MgLaYAl intermetallic (P4/nmm) was studied in revTPSS, where its average DOS within approximately ±0.4 eV of the Fermi level equals 0.802 states/eV per atom.
TaZn7 (Fm-3m) was studied in PET-OMAD-S (machine-learned potential), where its polycrystalline shear modulus in the Voigt-Reuss-Hill approximation equals 40.00 GPa, its Hill-averaged Young's modulus equals 107.1 GPa, its elastic tensor component C11 equals 141.0 GPa, its elastic tensor component C12 equals 95.55 GPa, its elastic tensor component C44 equals 58.36 GPa and its VRH Poisson's ratio equals 0.339.